1. Ru(0001) with its terrace covered by 1.0 F per nm², etch step *RuO2F + *F → RuO2F2(g) (the Ru is an adatom, and takes F from the terrace), A = 1.01 nm² per surface cell: r²SCAN+rVV10 (remark: not checked against measurements) ΔE to the separated products 5.51 eV
2. amorphous SiO2 with 4.1 OH per nm², reaction O-H* + RuO4 → O-RuO3(OH)* at a full inhibitor layer of butanoic acid (bound by nPrCOOH + OH* → C4H7O2* + H2O; 3.4 per nm²), 1.45 nm² cell: optB88-vdW//r²SCAN+rVV10 (remark: not checked against measurements; one patch of a glass that a learned potential made; the slab has a lower form) reaction energy to the adsorbed products, relative to the separated reactants 1.21 eV
3. elementary step CH$_{3}$CCHC(CH$_{2}$)O* + O* → CH$_{2}$CCHC(CH$_{2}$)O* + OH* on Mo(110): optB88-vdW//rev-vdW-DF2 (remark: not checked against measurements) surface reaction energy ΔE, each adsorbate in its own cell 0.94 eV